We ran HSE06-D3(BJ)//r²SCAN+rVV10 on the reaction O-H* + (O)2InMe* → (O)3In* + CH4 (later ligand exchange; following O-H* + InMe3 → O-InMe2* + CH4 and then O-H* + O-InMe2* → (O)2InMe* + CH4; the grafted In is bonded to two O of the surface) on amorphous SiO2 with 4.1 OH per nm² (1.45 nm² cell) (remark: r2SCAN+rVV10 missed its lab check on barriers; may be largely strain; one patch of a glass that a learned potential made) and found that its kinetic barrier, largest minimum-to-TS energy rise is 1.50 eV.